First-principles data

Calculations on HfTa2MoC4 [R3m, no. 160] ([1-100] axis strained uniaxially by -3%) with DFT (r2SCAN) yield a DOS within ~0.2 eV of EF of 0.297 states/eV per atom, a strain energy of 16.62 meV atom⁻¹ and a uniaxial stress σ (positive in tension) of -15.90 GPa.
Calculations on cubic VN with DFT-LDA yield a DOS within ~0.2 eV of EF of 0.791 states/eV per atom and a Fermi-surface average of vF of 4.672 10⁵ m/s.